Simulation summary

crystal  symmetry  functional  result
Bi<sub>2</sub>Po<sub>2</sub>S  R-3m  r2SCAN+rVV10  mean Bader charge on bismuth atoms 0.82 e; mean Bader charge on polonium atoms -0.33 e; mean Bader charge on sulfur atoms -0.99 e
YAs3S6  P21/m  r2SCAN+rVV10  mean Bader charge on yttrium atoms 1.99 e; mean Bader charge on arsenic atoms 0.92 e; mean Bader charge on sulfur atoms -0.79 e
Y<sub>2</sub>TeO<sub>6</sub>  P321  r2SCAN  mean Bader charge on yttrium atoms 2.31 e; mean Bader charge on tellurium atoms 3.46 e; mean Bader charge on oxygen atoms -1.35 e
Al<sub>3</sub>CuTi<sub>3</sub>Ge<sub>2</sub>  P-62m  r2SCAN  mean Bader charge on titanium atoms 1.23 e; mean Bader charge on copper atoms -3.06 e; mean Bader charge on aluminum atoms 1.39 e; mean Bader charge on germanium atoms -2.40 e
Y<sub>6</sub>Se<sub>5</sub>S  C2/m  r2SCAN  mean Bader charge on yttrium atoms 1.68 e; mean Bader charge on selenium atoms -1.59 e; mean Bader charge on sulfur atoms -2.12 e
SnInZn<sub>2</sub>Pd<sub>4</sub>  P4/mmm  r2SCAN  mean Bader charge on palladium atoms -0.57 e; mean Bader charge on zinc atoms 0.47 e; mean Bader charge on indium atoms 0.67 e; mean Bader charge on tin atoms 0.66 e
lanthanum monosulfide  P6<sub>3</sub>/mmc  r2SCAN+rVV10  mean Bader charge on lanthanum atoms 1.48 e; mean Bader charge on sulfur atoms -1.48 e
tetragonal Ce1 Co9 Ge4  I4/mcm, tetragonal  r2SCAN  mean Bader charge on cerium atoms 1.59 e; mean Bader charge on cobalt atoms -0.07 e; mean Bader charge on germanium atoms -0.24 e
monoclinic Ce1 Li2 Pb3 Se6  C2/m, monoclinic  r2SCAN+rVV10  mean Bader charge on lithium atoms 0.91 e; mean Bader charge on lead atoms 0.96 e; mean Bader charge on cerium atoms 1.82 e; mean Bader charge on selenium atoms -1.09 e
Na2PtCl6  P21/c  r2SCAN  mean Bader charge on sodium atoms 0.90 e; mean Bader charge on platinum atoms 1.07 e; mean Bader charge on chlorine atoms -0.48 e
HfIr4Sn6  I-42m  r2SCAN  mean Bader charge on hafnium atoms 1.66 e; mean Bader charge on iridium atoms -1.29 e; mean Bader charge on tin atoms 0.58 e
Bi<sub>2</sub>CeLi<sub>2</sub>Na  P-3m1  r2SCAN+rVV10  mean Bader charge on sodium atoms 0.79 e; mean Bader charge on lithium atoms 0.86 e; mean Bader charge on cerium atoms 1.52 e; mean Bader charge on bismuth atoms -2.01 e